Simulation summary

Ag3ScCl6 in R-3
functional: r2SCAN
crystal density: 4.08 g/cm^3
formation energy ΔE$_{cp}$ relative to the most competing phases: 14 meV/atom
cohesive energy E$_c$: 3.39 eV atom⁻¹

Mg3Te2Se in Cmc21
functional: r2SCAN+rVV10
crystal density: 3.67 g/cm^3
formation energy ΔE$_{cp}$ relative to the most competing phases: 13 meV/atom
cohesive energy E$_c$: 3.36 eV atom⁻¹

CuTi6N4 in Cmcm
functional: r2SCAN
crystal density: 5.55 g/cm^3
formation energy ΔE$_{cp}$ relative to the most competing phases: 7 meV/atom
cohesive energy E$_c$: 6.17 eV atom⁻¹
density of states at the Fermi level: 0.44 per eV per atom

ThCu5Sn in Pnma
functional: r2SCAN
crystal density: 10.01 g/cm^3
formation energy ΔE$_{cp}$ relative to the most competing phases: 3 meV/atom
cohesive energy E$_c$: 4.33 eV atom⁻¹
density of states at the Fermi level: 0.29 per eV per atom

triclinic WO3 in P-1
functional: r2SCAN+rVV10
crystal density: 7.52 g/cm^3
formation energy ΔE$_{cp}$ relative to the most competing phases: -55 meV/atom
cohesive energy E$_c$: 6.57 eV atom⁻¹
experiment: density = 7.16 g/cm³ (triclinic), cohesive energy = 6.3084 eV per atom (triclinic, 0 K)

Ni5Si2 in P4/mmm
functional: r2SCAN
crystal density: 7.46 g/cm^3
formation energy ΔE$_{cp}$ relative to the most competing phases: 48 meV/atom
cohesive energy E$_c$: 5.09 eV atom⁻¹
density of states at the Fermi level: 0.19 per eV per atom
experiment: Ni5Si2 (hexagonal, P321): density = 7.58 g/cm³

S$_{28}$Si$_5$Y$_{12}$ in P3
functional: r2SCAN
crystal density: 3.67 g/cm^3
formation energy ΔE$_{cp}$ relative to the most competing phases: 19 meV/atom
cohesive energy E$_c$: 5.30 eV atom⁻¹
experiment: Y6Si2.5S14 (alloy, hexagonal, P63): density = 3.749 g/cm³ (173 K, X-ray density)

Hf$_2$S$_3$ in C2/m
functional: r2SCAN
crystal density: 7.61 g/cm^3
formation energy ΔE$_{cp}$ relative to the most competing phases: 5 meV/atom
cohesive energy E$_c$: 6.08 eV atom⁻¹
density of states at the Fermi level: 0.40 per eV per atom

RhTe$_{31}$Zr$_{32}$ in Cm
functional: r2SCAN
crystal density: 7.34 g/cm^3
formation energy ΔE$_{cp}$ relative to the most competing phases: 57 meV/atom
cohesive energy E$_c$: 5.01 eV atom⁻¹
density of states at the Fermi level: 0.33 per eV per atom

PtSc$_3$Si$_3$ in Pnma
functional: r2SCAN
crystal density: 5.71 g/cm^3
formation energy ΔE$_{cp}$ relative to the most competing phases: -8 meV/atom
cohesive energy E$_c$: 5.59 eV atom⁻¹
density of states at the Fermi level: 0.54 per eV per atom

ilmenite-type lithium metaarsenate
functional: r2SCAN
crystal density: 4.54 g/cm^3
formation energy ΔE$_{cp}$ relative to the most competing phases: -39 meV/atom
cohesive energy E$_c$: 4.31 eV atom⁻¹
experiment: LiAsO3 (C2/c): density = 3.66 g/cm³ (single crystal, pycnometry)

Cu$_3$InTe$_4$ in I$\bar{4}$2m
functional: r2SCAN+rVV10
crystal density: 6.28 g/cm^3
formation energy ΔE$_{cp}$ relative to the most competing phases: 9 meV/atom
cohesive energy E$_c$: 3.32 eV atom⁻¹
density of states at the Fermi level: 0.59 per eV per atom

TiSn2O6 in P-421m
functional: r2SCAN+rVV10
crystal density: 6.14 g/cm^3
formation energy ΔE$_{cp}$ relative to the most competing phases: 29 meV/atom
cohesive energy E$_c$: 5.62 eV atom⁻¹

S$_4$Sc$_2$Zn thiospinel
functional: r2SCAN
crystal density: 3.26 g/cm^3
formation energy ΔE$_{cp}$ relative to the most competing phases: 3 meV/atom
cohesive energy E$_c$: 4.88 eV atom⁻¹

InSn$_3$Y$_2$ in Amm2
functional: r2SCAN+rVV10
crystal density: 6.99 g/cm^3
formation energy ΔE$_{cp}$ relative to the most competing phases: 25 meV/atom
cohesive energy E$_c$: 4.28 eV atom⁻¹
density of states at the Fermi level: 0.48 per eV per atom

AsNb$_3$Se$_3$ in P6$_3$/m
functional: r2SCAN
crystal density: 6.44 g/cm^3
formation energy ΔE$_{cp}$ relative to the most competing phases: 3 meV/atom
cohesive energy E$_c$: 5.21 eV atom⁻¹
density of states at the Fermi level: 0.53 per eV per atom

Ge3As2P in C2/m
functional: r2SCAN
crystal density: 4.57 g/cm^3
formation energy ΔE$_{cp}$ relative to the most competing phases: 1 meV/atom
cohesive energy E$_c$: 3.51 eV atom⁻¹

Cu3ErSe3 in P-31m, No. 162
functional: r2SCAN
crystal density: 7.28 g/cm^3
formation energy ΔE$_{cp}$ relative to the most competing phases: 18 meV/atom
experiment: Cu3ErSe3 (trigonal, Cu2Gd2/3Se2 type, P-3m1): density = 7.16 g/cm³ (X-ray)

NiRh8 in I4/mmm
functional: r2SCAN
crystal density: 12.13 g/cm^3
formation energy ΔE$_{cp}$ relative to the most competing phases: 32 meV/atom
cohesive energy E$_c$: 5.32 eV atom⁻¹
density of states at the Fermi level: 1.36 per eV per atom

MnRuSn4 in I422
functional: r2SCAN
crystal density: 8.71 g/cm^3
formation energy ΔE$_{cp}$ relative to the most competing phases: 40 meV/atom
cohesive energy E$_c$: 3.83 eV atom⁻¹
density of states at the Fermi level: 0.44 per eV per atom

Hf2WO6 in C2/m
functional: r2SCAN+U+rVV10
crystal density: 9.88 g/cm^3
formation energy ΔE$_{cp}$ relative to the most competing phases: 195 meV/atom

MgN$_2$Ti in R$\bar{3}$m
functional: r2SCAN
crystal density: 4.27 g/cm^3
formation energy ΔE$_{cp}$ relative to the most competing phases: -120 meV/atom
cohesive energy E$_c$: 5.56 eV atom⁻¹

AlPaTc$_2$ in Fm$\bar{3}$m
functional: r2SCAN
crystal density: 11.08 g/cm^3
formation energy ΔE$_{cp}$ relative to the most competing phases: 48 meV/atom
cohesive energy E$_c$: 6.00 eV atom⁻¹
density of states at the Fermi level: 0.96 per eV per atom

VSe2 in P63/mmc
functional: r2SCAN+rVV10
crystal density: 5.64 g/cm^3
formation energy ΔE$_{cp}$ relative to the most competing phases: 10 meV/atom
cohesive energy E$_c$: 4.29 eV atom⁻¹
density of states at the Fermi level: 0.22 per eV per atom